Crystal; Symmetry; Functional; Remark; Result
zirconium germanide (ZrGe₂); Cmcm; DFT (PBE); -; formation energy per atom -0.6 eV atom⁻¹
SmBiPo; P4/nmm; r2SCAN+rVV10; -; formation energy per atom -0.9 eV atom⁻¹
KTaSe3; P21/c; DFT (r2SCAN); -; "theoretical density 5.28 g/cm³; energy relative to competing phases 9 meV atom⁻¹; cohesive energy 4.38 eV atom⁻¹"
Cs₂ZnSiO₄; Fmm2; r2SCANh; -; total magnetic moment per atom 0.0 μB per atom
yttrium cobalt germanide (YCo₂Ge₂); I4/mmm; DFT (r2SCAN); -; "G 84 GPa; Young's modulus E 210 GPa"
calcium nickel aluminum oxide (CaNi₂AlO₆); Ama2; r2SCAN+rVV10; the magnetic order is undecided; total magnetic moment per atom 0.0 μB per atom
cesium niobium telluride (CsNbTe₃); P6₃mc; DFT (PBE); -; total magnetic moment per atom 0.0 μB per atom
SrScF5; C2/c; DD-r2SCANH with spin-orbit coupling; -; bandgap difference (lowest direct − fundamental, DD-r2SCANH) 0.00 eV